Simulation summary

hybrid DFT (HSE06) gives a vacancy of O next to a vacancy of Sn in rutile SnO2 (space group P42/mnm) (charge -1, spin 1/2, about C1 symmetry, nucleus: Sn with 6 O at 2.06 to 2.09 Å, 3.58 Å from the atom with the most spin) (remark: the isotropic part lacks core polarization) a smallest-magnitude principal value of the ¹¹⁹Sn hyperfine tensor of 20.8 MHz, an intermediate-magnitude principal component of the tin-119 hyperfine interaction of 22.7 MHz and a largest-magnitude principal value of the ¹¹⁹Sn hyperfine tensor of 23.8 MHz.